zirconium boride (P6/mmm, no. 191), bound C–vacancy pair, with the vacancy on the B site,, C next to 3 B by r2SCAN meta-GGA -> shortest C-B distance 1.79 Å, distance of C from the nearest ideal B site (a vacated one) 0.00 Å